With r2SCAN+rVV10, we obtain for ZnYPd2 [P4/mmm, #123] a formation energy of -0.71 eV atom⁻¹.

Calculations on AlBP2 [P-4m2, #115] ((001) in-plane biaxial strain of -0.5%) with TASK yield a calculated smallest direct gap of 1.382 eV.